Computed values

At the PBE level, a free-standing 2D crystal of Pt4S7Se (space group P3m1, No. 156) (1 layer) (remark: doubtful) shows an IP of 6.32 eV. At the BLYP level, a (110)-oriented surface of ClCsFRb (space group P4mm, No. 99) (12.6 Å film) shows an IP of 5.67 eV. At the r²SCAN+D3(BJ) level, a sheet of Mo4SSe7 (space group Cm) (2 layers) (remark: doubtful) shows an IP of 5.15 eV. At the PBE level, a (11-20)-oriented surface of As5Ga3In2 (space group R3m, No. 160) (6.3 Å film) shows an IP of 4.98 eV. According to r2SCAN, the (110) surface of Cs2Ga2Br3Cl3 (space group Fmm2) (11.3 Å film) has an IP of 5.70 eV. At the PBEsol level, a (010)-oriented surface of HfS3Sn (space group Pnma, No. 62) (7.4 Å film) shows an IP of 5.87 eV. According to r2SCAN, a (100)-oriented surface of ORb (space group Immm, No. 71) (10.4 Å film) has an IP of 2.13 eV. At the HSE03 level, a sheet of Bi2Sb2Se3Te3 (remark: doubtful) shows an IP of 5.86 eV.